First-principles data

Calculations on interstitial H near the interface of SiO2 on Si0.75Ge0.25(001) strained to Si (1.0 Å into the amorphous SiO2 from interface 2, bonded to 1 O at charge +1, bonded to 1 Si at charge -1) with DFT-HSE06 (remark: one site in one model; a metastable level; its rebonding leaves an atom further out short of a bond; this method missed its lab check) yield a defect level (0/-1) above E_V of a-SiO2 of 4.98 eV and a CTL (0/-1) depth below the a-SiO2 CBM of 2.49 eV. With DFT-HSE06, we obtain for interstitial O atom in the vicinity of the SiO2/Si3N4 interface (amorphous Si3N4 layer, 1.5 Å away from interface 2, bonded to 3 silicon atom(s) when the charge is +2 and 2 when it is -2) (remark: one site in one model; a metastable level; the defect moves or rebonds away from this site; its depth differs with its charge; this method missed its lab check) a defect level (-1/-2) above E_V of a-SiO2 of 3.98 eV and a CTL (-1/-2) depth below the a-SiO2 CBM of 3.49 eV. With DFT-HSE06, we obtain for V_Ga near the SiO2/(1-100)-oriented GaN interface (depth 4.3 Å in GaN from interface 2, 4 N nearest neighbours) (remark: one site in one model; this method missed its lab check) a defect level (-1/-2) above E_V of a-SiO2 of 3.14 eV, a CTL (-1/-2) depth below the a-SiO2 CBM of 4.33 eV, a -2/-3 trap level above the GaN valence band edge of 2.41 eV, a (-2/-3) charge transition level below the CBM of GaN of 0.80 eV, a defect level (-2/-3) above E_V of a-SiO2 of 3.68 eV and a CTL (-2/-3) depth below the a-SiO2 CBM of 3.80 eV. With DFT-HSE06, we obtain for a C vacancy near the interface of nitrided SiO2 on the polar faces of 4H-SiC (3.8 Å into the 4H-SiC from interface 1, the Si face, (0001), of 4H-SiC against nitrided SiO2, at a site bonded to 4 Si) (remark: one site in one model; this method missed its lab check) a defect level (+1/0) above E_V of a-SiO2 of 4.10 eV, a CTL (+1/0) depth below the a-SiO2 CBM of 3.38 eV, a (0/-2) charge transition level above the VBM of 4H-SiC of 2.58 eV, a 0/-2 charge-transition level with respect to the 4H-SiC CBM, positive below it of 0.55 eV, a defect level (0/-2) above E_V of a-SiO2 of 5.10 eV and a CTL (0/-2) depth below the a-SiO2 CBM of 2.37 eV.